Simulation summary

r2SCAN+rVV10 run on a 3-atom Cu cluster on bare rutile TiO2(110), lowest form found, unreacted with the surface (remark: this method missed its lab check; depends on the slab's thickness) finished: energy per atom to break the cluster up completely into isolated adatoms on the surface = 0.53 eV, E_detach (one atom to an isolated adatom) = 0.66 eV, formation energy per atom relative to the bulk metal = 1.51 eV, binding energy per atom relative to free atoms (positive = bound) = 2.63 eV